DFT results

Crystal	System	Method	Remark	Closest nonbonded contact between adsorbate O and surface Ti [Å]	Maximum change in O–H bond length upon adsorption [Å]
H$_{2}$O adsorbed on TiN(111) terminated by a complete F layer on the sites of the next N layer	coverage 1.08 per nm², intact	r2SCAN+rVV10	an idealized termination	3.60	0.001